DFT results

Within r²SCAN, monoclinic NbRu$_{3}$O$_{8}$ (C2/m) is found to have a shortest Nb–X distance (X in the first shell) of 1.984 Å and a maximum first-shell bond length around niobium of 1.994 Å.

Within r2SCAN+D3(BJ), Hf2NbSnS8 (P2/m) is found to have a shortest Nb–X distance (X in the first shell) of 2.477 Å and a maximum first-shell bond length around niobium of 2.495 Å.